| compound | case | method | remark | result |
|---|---|---|---|---|
| freestanding HfO₂ membrane with (011) faces and 16 cation layers, derived from the polar oIII polymorph (Pca2_1) | polar axis c, bare, faces named by its polarization as cut | r²SCAN+rVV10 | not checked against measurements; the film left that phase as it relaxed, and what it became depends on the search; the phase may yet survive in DFT; a lower form may have been missed | out-of-plane distance between metal-ion layers 7 and 8, numbered from the positively poled face 1.349 angstrom; out-of-plane distance between metal-ion layers 8 and 9, numbered from the positively poled face 2.326 angstrom; out-of-plane distance between metal-ion layers 9 and 10, numbered from the positively poled face 1.348 angstrom; out-of-plane distance between metal-ion layers 10 and 11, numbered from the positively poled face 2.336 angstrom; out-of-plane distance between metal-ion layers 11 and 12, numbered from the positively poled face 1.332 angstrom; out-of-plane distance between metal-ion layers 12 and 13, numbered from the positively poled face 2.371 angstrom |
| freestanding ZrO₂ membrane with (011) faces and 8 cation layers, derived from the polar oIII polymorph (Pca2_1) | polar axis c, with 3 H2O taken up on each face and 1 × (H⁺ taken off on the positive face and H⁺ added on the negative face) per 38 Å² cell | r²SCAN+rVV10 | not checked against measurements | out-of-plane distance between metal-ion layers 7 and 8, numbered from the positively poled face 1.716 angstrom |
| unsupported 8-cation-layer Hf₀.₅Zr₀.₅O₂ (010) slab cleaved from the monoclinic P21/c phase | Hf and Zr in alternate planes, bare | r²SCAN+rVV10 | not checked against measurements | separation of cation layers 7 and 8 (layer 1 at the face with the higher vacuum level) 2.398 angstrom |